First-principles data

BaIr2Ga2 (space group P4/nmm) by DFT (r2SCAN) => density 10.92 g/cm³, energy above competing phases 116 meV/atom, cohesive energy 4.92 eV/atom, states at Fermi level 0.45 per eV per atom
MoGaGe (space group Fdd2) by DFT (r2SCAN) => density 8.76 g/cm³, energy above competing phases 31 meV/atom, cohesive energy 4.25 eV/atom, states at Fermi level 0.59 per eV per atom
double perovskite Ba2LuOsO6 by DFT (r2SCAN) => density 8.55 g/cm³, energy above competing phases -89 meV/atom, cohesive energy 6.14 eV/atom
Sr4GaSi3 (space group Amm2) by DFT (r2SCAN) => density 3.67 g/cm³, energy above competing phases -8 meV/atom, cohesive energy 3.56 eV/atom, states at Fermi level 0.22 per eV per atom